We ran HSE06 on the (10-10) facet of Zn4Sc3Si2 in No. 189 (11.1 Å thick film) and found that its E_vac − E_F is 3.4 eV.
When the (110) facet of Al2NiRh in No. 225 (4.1 Å thick film) is calculated with HSE06, the E_vac − E_F is 4.8 eV.
We ran r2SCAN on the (100) facet of AlCoNb in No. 62 (12.1 Å thick film) and found that its E_vac − E_F is 4.3 eV.
We ran r2SCAN on the (11-20) facet of ordered Hf0.5Ti1.5BiP in No. 156 (3.7 Å thick film) and found that its E_vac − E_F is 4.6 eV.
We ran HSE06 on the (110) surface of Nb2VMo in F-43m (4.5 Å film) and found that its E_vac − E_F is 4.5 eV.
We ran PBEsol on the (110) facet of WSb2S in No. 12 (6.3 Å thick film) and found that its E_vac − E_F is 4.4 eV.
When the (100) facet of IrTa in No. 51 (6.9 Å thick film) is calculated with BLYP, the E_vac − E_F is 3.8 eV.
When the (001) facet of InTiHf3 in No. 63 (4.4 Å thick film) is calculated with PBEsol, the E_vac − E_F is 3.8 eV.
When the (100) facet of Cu5Au in No. 65 (9.2 Å thick film) is calculated with HSE06 (remark: doubtful: the k-mesh, or the interpolation on it, may be too coarse), the E_vac − E_F is 4.4 eV.
When the (11-20) surface of La2PdAgGe2 in P-6m2 (6.6 Å film) is calculated with HISS, the E_vac − E_F is 3.8 eV.
We ran LDA on the (110) facet of In2TaTi in No. 123 (8.3 Å thick film) and found that its E_vac − E_F is 4.3 eV.
When the (100) facet of Ti2C in No. 62 (5.0 Å thick film) is calculated with BEEF-vdW, the E_vac − E_F is 3.1 eV.
When the (001) surface of Ti4W in P21/m (20.7 Å film) is calculated with r²SCAN+SOC, the E_vac − E_F is 3.4 eV.
When the (100) surface of Ir3RhIn4 in I4/mmm (11.4 Å film) is calculated with r2SCAN, the E_vac − E_F is 4.8 eV.
We ran BLYP on the (010) facet of TaZrC2 in No. 12 (6.4 Å thick film) and found that its E_vac − E_F is 3.0 eV.
When the (10-10) surface of TiCu3Al2 in P63/mmc (3.5 Å film) is calculated with HSE06, the E_vac − E_F is 4.2 eV.